DFT results

Crystal, Symmetry, System, Method, Mean NN distance [angstrom], Film thickness measured between the outermost atomic centers [angstrom], Shortest interatomic distance d_min [angstrom]
RuNiAgAl2 intermetallic, I4mm, "(1 1 0) facet, 8.4 Å thick film", PBEsol, 2.478, 6.453, 2.315
CrNbO4 (chromium niobium oxide), I-4m2, "(1 0 0) facet, 3.9 Å thick film", r2SCAN, 1.883, 2.844, 1.798